Ca₂Y₂Au₃ in R3̄m / r2SCAN meta-GGA / density of states at the Fermi level 0.71 per eV per atom
Sm3Os4Ge13 in Pm-3n / r2SCAN meta-GGA / density of states at the Fermi level 0.39 per eV per atom
SrAmHfTiO₆ in F4̄3m / r²SCAN+U / density of states at the Fermi level 0.066 per eV per atom
Zr₃NiRhCuAl₃ in P6̄ / r2SCAN meta-GGA / density of states at the Fermi level 0.31 per eV per atom
CaC₁₈ in P6̄2m / r²SCAN+rVV10 / density of states at the Fermi level 0.13 per eV per atom
Hg₃Se₂S in Cc / r²SCAN+rVV10 / density of states at the Fermi level 0.006 per eV per atom
V12AlSn3 in Pmmm / r2SCAN meta-GGA / density of states at the Fermi level 0.64 per eV per atom
BaSr₂Au₈Sn₃ in C2/m / r2SCAN meta-GGA / density of states at the Fermi level 0.37 per eV per atom
YAu₈Zn₂ in C2/m / r2SCAN meta-GGA / density of states at the Fermi level 0.21 per eV per atom
Ca8Al2Bi in Immm / r2SCAN meta-GGA / density of states at the Fermi level 0.53 per eV per atom
BaMgPdAl in R3m / r2SCAN meta-GGA / density of states at the Fermi level 0.68 per eV per atom
GdOs₂B₂ in Fddd / r2SCAN meta-GGA / density of states at the Fermi level 0.29 per eV per atom